At the HSE level, a (001) slab of CoNd2BaS5 (space group I4/mcm, No. 140) (terminated by a half layer of S over BaCo, from the bulk band edges) (remark: 4f levels left out) shows a conduction band minimum below the vacuum level of 4.57 eV.